{"compound": "silicon (Si)", "space_group": "Fd-3m", "system": "ordered alloy with Al substituting for 1 of 16 Si atoms, F-43m Si15Al cell, zero net charge, (111)[11-2] shear deformation with all other strains free to relax", "method": "GGA-PBEsol", "true shear stress at a shear strain of 21% [GPa]": 5.49, "true shear stress at a shear strain of 24.5% [GPa]": 5.67, "true shear stress at a shear strain of 28% [GPa]": 5.83, "true shear stress at a shear strain of 31.5% [GPa]": 5.74, "true shear stress at a shear strain of 35% [GPa]": 5.36}